{"formula": "trigonal AlAs3Ga2", "sg": "P3m1, no. 156", "xc": "PET-OMat-S (machine-learned potential)", "E_form [eV atom⁻¹]": -0.4}
{"formula": "rhombohedral C2N2Ti3V", "sg": "R3m, no. 160", "xc": "PET-OMAD-S (machine-learned potential)", "E_form [eV atom⁻¹]": -1.3}
{"formula": "orthorhombic ordered Hf0.5Zr0.5WO4", "sg": "C222, no. 21", "xc": "DFT-PBEsol", "remark": "doubtful: it includes the strain energy of another functional's geometry", "E_form [eV atom⁻¹]": -2.5}
{"formula": "trigonal vanadium disulfide", "sg": "P-3m1, no. 164", "xc": "PET-OMat-S (machine-learned potential)", "remark": "doubtful: it includes the strain energy of another functional's geometry", "E_form [eV atom⁻¹]": -0.8}
{"formula": "monoclinic ordered BiSbSe1.5Te1.5", "sg": "Cm, no. 8", "xc": "PBE+D3(BJ)", "E_form [eV atom⁻¹]": -0.2}
{"formula": "rhombohedral GeIn2Te4", "sg": "R3m, no. 160", "case": "nanosheet, thickness 1 layer", "xc": "r²SCAN+rVV10", "E_form [eV atom⁻¹]": -0.2}
{"formula": "ZnSb2", "sg": "Pa-3", "xc": "PBE+rVV10L", "remark": "doubtful: it includes the strain energy of another functional's geometry", "E_form [eV atom⁻¹]": 0.1}
{"formula": "tetragonal zircon bismuth vanadate", "xc": "WC", "remark": "doubtful: it includes the strain energy of another functional's geometry", "E_form [eV atom⁻¹]": -2.0}
{"formula": "hexagonal Pt2Si3", "sg": "P6_3/mmc, no. 194", "xc": "rSCAN", "remark": "doubtful: it includes the strain energy of another functional's geometry", "E_form [eV atom⁻¹]": -0.5}
{"formula": "rhombohedral In2MgO6Zn2", "sg": "R3m, no. 160", "xc": "SevenNet-l3i5 (machine-learned potential)", "E_form [eV atom⁻¹]": -1.7}
{"formula": "rhombohedral GaSTeTl", "sg": "R3m, no. 160", "xc": "DFT (LDA)", "remark": "doubtful: it includes the strain energy of another functional's geometry", "E_form [eV atom⁻¹]": -0.2}
{"formula": "orthorhombic CGe4Si3Sn2", "sg": "Imm2, no. 44", "xc": "PET-OMAD-S (machine-learned potential)", "E_form [eV atom⁻¹]": 0.3}
{"formula": "monoclinic AsB2N", "sg": "Cm, no. 8", "xc": "DFT-PBEsol", "remark": "doubtful: it includes the strain energy of another functional's geometry", "E_form [eV atom⁻¹]": -0.1}
{"formula": "hexagonal Hf3S3Sb2", "sg": "P-62m, no. 189", "xc": "MACE-MPA-0 (machine-learned potential)", "E_form [eV atom⁻¹]": -1.0}
{"formula": "monoclinic lanthanum scandate", "sg": "C2/m, no. 12", "xc": "DFT (LDA)", "E_form [eV atom⁻¹]": -3.7}
{"formula": "tetragonal InLa2Ni2", "sg": "P4/mbm, no. 127", "xc": "DFT-PBE", "E_form [eV atom⁻¹]": -0.5}